## an O vacancy near the interface of amorphous SiO2 on amorphous InGaZnO4 (model 2), 3.4 Å into the amorphous InGaZnO4 from interface 2
hybrid DFT (HSE06) results
remark: one site in one model; shallow levels aren't counted; includes a wider rearrangement of the stack; a lower structure may be missing
stable charge with the Fermi level at the VBM of amorphous InGaZnO4: 2 e
stable charge with the Fermi level at the CBM of amorphous InGaZnO4: 0.00 e